First-principles data

a-SiO2 slab with 4.1 surface OH per nm², reaction C5H13O2Si* + H2 → C5H14O2Si + H* at a full inhibitor layer of trimethoxy(propyl)silane (bound by Si(nPr)(OMe)3 + H* → SiC5H13O2* + CH4O; 2.8 per nm²), cell footprint 1.45 nm² by r2SCAN+rVV10 (remark: one patch of a glass that a learned potential made; the slab has a lower form) -> length of the new H-O bond in the product 0.96 Å